Computed values

Compound  Space group  Case  Theory  Remark  ⁴⁷Ti QCC [MHz]
rutile TiO2  P42/mnm  vacancy of O, charge +1, spin 1/2, about Cs symmetry, nucleus: Ti with 6 O at 1.91 to 1.99 Å, 3.51 Å from the atom with the most spin  r2SCAN on HSE06 geometries  not checked against measurements; the defect's images may have set the spin's place; its structure isn't quite that of the measured centre; the sign means little, as η is near 1  -12.2